Simulation summary

- gaseous AlMeCl2, name: dichloro(methyl)aluminium: ωB97X-D3(BJ) Hirshfeld partial charge on aluminum 0.56 e, Hirshfeld fragment charge of the CH3 ligand -0.14 e, Hirshfeld partial charge on each chlorine atom -0.21 e